Simulation summary

hexagonal ZnSnTe2 (space group P-6m2, hexagonal)
functional: r2SCAN+rVV10
lattice constant a: 4.272 Å
lattice constant c: 18.91 Å
density: 4.882 g/cm³
mean distance to the nearest neighbour: 2.734 Å

tetragonal Nb2TiCN2 (space group I4mm, tetragonal), +0.8% [001] uniaxial strain
functional: DFT (PBE)
volume: 11 Å³ per atom

orthorhombic VNbTi2Si8 (space group C222, orthorhombic), under +6.75% shear between [010] and [100]
functional: DFT (PBEsol)
density of states within about 0.4 eV of the Fermi level: 0.322 states/eV per atom
energy relative to the unstrained cell: 18.40 meV/atom
shear stress: 6.411 GPa

trigonal AuAg3I4 (space group P3m1, trigonal), biaxially strained by -1% in the (0001) plane
functional: GFN1-xTB (tight binding)
remark: doubtful: it relaxed to a cell whose proportions differ from the given one's by over 8%
volume: 33 Å³ per atom